First-principles data

formula, case, theory, remark, upper-bound log₁₀[k_∞(100 °C)/(cm³ molec⁻¹ s⁻¹)], upper-bound log₁₀[k_∞(200 °C)/(cm³ molec⁻¹ s⁻¹)], upper-bound log₁₀[k_∞(300 °C)/(cm³ molec⁻¹ s⁻¹)], upper-bound log₁₀[k_∞(400 °C)/(cm³ molec⁻¹ s⁻¹)]
gas-phase protolysis Cu(P(CH3)3)(acac) + CH3OH → Cu(P(CH3)3)(CH3O) + Hacac, "Hacac: acetylacetone (enol), acac: acetylacetonate", collision-limit rate theory on ωB97M-V//ωB97X-D3(BJ), "this method missed its lab check on rates; no saddle was found, and the real rate may be far lower", -20.0, -17.5, -15.8, -14.7
reaction of ZrH3Cl with H2 to form ZrH4 and HCl in the gas phase, -, collision-limit rate theory on ωB97M-V//ωB97X-D3(BJ), "this method missed its lab check on rates; no saddle was found, and the real rate may be far lower", -38.2, -32.0, -28.0, -25.1
the gas-phase ligand exchange Rh(CH2CHCH2)(CO)2 + Ga(CH3)3 → Rh(CH3)(CO)2 + Ga(CH2CHCH2)(CH3)2, -, collision-limit rate theory on PW6B95-D3(BJ)//ωB97X-D3(BJ), "not checked against measurements; no saddle was found, and the real rate may be far lower", -30.3, -25.5, -22.4, -20.2
the gas-phase protolysis HfF4 + CH3SH → Hf(CH3S)F3 + HF, -, collision-limit rate theory on PW6B95-D3(BJ)//ωB97X-D3(BJ), "the same calculation in ωB97M-V missed its lab check on rates; no saddle was found, and the real rate may be far lower", -22.4, -19.7, -17.9, -16.6